First-principles data

DFT-r2SCAN predicts that cubic V6IrPt (Pm-3) has a bulk modulus of 247 GPa.

r²SCAN+rVV10 predicts that rhombohedral MgGa2As2 (R-3m) has a density of 4.97 g/cm³, an energy above competing phases of 74 meV/atom, a cohesive energy of 3.22 eV/atom and a states at Fermi level of 0.064 per eV per atom.

DFT-r2SCAN predicts that hexagonal CuTaSe2 (P6_3mc) has a magnetic moment of 0.0 μB per atom.

DD-r²SCANH with spin-orbit coupling predicts that monoclinic CuGa2Se3Cl (Cm) has a theoretical band gap of 2.0 eV.

r²SCAN+D4 predicts that monoclinic TiNbO4 (C2/m) has a formation energy of -3.1 eV per atom.

r²SCAN fit to orders, Monte Carlo predicts that monoclinic Li2RuO4 (Pc) (transition: Néel) has a Néel temperature by the fit to orders of 16 K.

DFT-PBE predicts that monoclinic Na2GaAlS4 (Pc) has a density of 2.36 g/cm³, an energy above competing phases of -15 meV/atom and a cohesive energy of 3.65 eV/atom.

DFT-r2SCAN predicts that tetragonal LiYSe2 (I4_1/amd) has a theoretical least direct gap of 2.01 eV.